Calculated properties

Calculations on v_Sn^0 (site 1 of 3) in C3 Si4 Sn3 in Cm (30-atom simulation cell, with respect to the elemental phases) with PET-MAD-S 1.6 (machine-learned potential) (remark: doubtful: a label or description may not fit the structure that was computed) yield an E_form of -1.46 eV.

With PET-MAD-S 1.6 (machine-learned potential), we obtain for v_Sn^0 (3-fold site) in Cd1 Pb1 S4 Sn2 in Pm (32-atom simulation cell, with respect to the elemental phases) (remark: doubtful: it includes the strain energy of another functional's geometry) an E_form of 0.73 eV.

With HSE, we obtain for Li_i^0 in C5 Si3 Ta1 Ti1 in P3m1 (40-atom simulation cell, with respect to the elemental phases) (remark: doubtful: it includes the strain energy of another functional's geometry) an E_form of 0.49 eV.

Calculations on O_i^0 in Cu3 S3 Ta1 Te1 in R3m (32-atom simulation cell, with respect to the elemental phases) with HSE yield an E_form of -0.55 eV.

With HSE, we obtain for Bi_i^0 in Bi3 Ga3 Sc10 in P-62m (32-atom simulation cell, with respect to the elemental phases) (remark: doubtful: it includes the strain energy of another functional's geometry) an E_form of -0.14 eV.

Calculations on v_Ga^0 in Ga1 Mn2 W1 in Fm-3m (32-atom simulation cell, with respect to the elemental phases) with r²SCAN (remark: doubtful) yield an E_form of 2.40 eV.

Calculations on a neutral Al vacancy in Ti3Al in P63/mmc (24-atom cell, Al-rich) with GGA-PBEsol yield an E_form of 3.91 eV.

Calculations on a neutral Ni vacancy in Na2NiO2 in Cmc21 (30-atom cell, from the pure elements) with GGA-PBEsol yield an E_form of 2.07 eV.

Calculations on v_Ge^0 (site 4 of 10) in C1 Ge10 Si1 in Cm (36-atom simulation cell, with respect to the elemental phases) with PET-MAD-S 1.6 (machine-learned potential) yield an E_form of 2.32 eV.

Calculations on a neutral Ru-on-Rh antisite in RuRh2Pt6 in C2/m (36-atom cell, from the pure elements) with SCAN+rVV10 (remark: doubtful: it includes the strain energy of another functional's geometry) yield an E_form of 0.01 eV.

With r2SCAN+D3(BJ), we obtain for v_O^0 (site 5 of 8) in O5 Sr1 Ti2 in C2 (48-atom simulation cell, with respect to the elemental phases) (remark: doubtful: it includes the strain energy of another functional's geometry) an E_form of 6.02 eV.

With vdW-DF2, we obtain for a neutral Cu vacancy in Ba2Cu2CoO2S2 in I4/mmm (36-atom cell, from the pure elements) (remark: doubtful: it includes the strain energy of another functional's geometry) an E_form of -0.31 eV.

Calculations on v_Te^0 (next to 1 Bi and 2 Sb) in Bi3 S2 Sb1 Te4 in P1 (30-atom simulation cell, with respect to the elemental phases) with r2SCAN+D3(BJ) yield an E_form of 1.47 eV.

Calculations on a neutral Mn-on-Bi antisite in CaMn2Bi2 in P-3m1 (30-atom cell, from the pure elements) with rMS-RPBEl (remark: doubtful: it includes the strain energy of another functional's geometry) yield an E_form of 3.09 eV.

With r²SCAN, we obtain for v_Sn^0 in I3 In1 Sn1 in R-3 (30-atom simulation cell, with respect to the elemental phases) an E_form of 0.48 eV.

With PET-OMAD-S (machine-learned potential), we obtain for v_Ge^0 (site 1 of 4) in Ge4 Se2 Sn3 Te5 in Cm (42-atom simulation cell, with respect to the elemental phases) an E_form of 0.11 eV.